Calculated properties

[r2SCAN] Y3Sc2Al2N7 (I4/mmm): density ρ = 4.907 g cm⁻³, mean NN distance = 2.139 Å, lattice constant a = 3.297 Å, cell parameter along the c axis = 31.67 Å, average Al-site bond length (6 nearest neighbors) = 2.259 Å
[r2SCANh] Sn2SeTe (Pmn21, No. 31), +0.8% uniaxial strain along [100]: computed direct band gap = 1.306 eV
[r2SCAN] AlCd2AgSe4 (Pmm2, No. 25): density ρ = 5.200 g cm⁻³, mean NN distance = 2.484 Å
[HSE06+D3] Ge6H14O5 (C2), at 3 GPa: CBM effective mass = 0.82 m_0